Calculated properties

- B2 RhGa (Pm3̄m): DFT-r2SCAN electronic density of states at the Fermi level N(EF) 0.30 per eV per atom
- Heusler Ni₂TaGa: DFT-r2SCAN electronic density of states at the Fermi level N(EF) 0.48 per eV per atom
- rhombohedral Ag4 P10 Sn1 (R3m): DFT-r2SCAN electronic density of states at the Fermi level N(EF) 0.018 per eV per atom
- hexagonal Bi4 Ga1 In6 (P6̄m2): r2SCAN+rVV10 electronic density of states at the Fermi level N(EF) 0.44 per eV per atom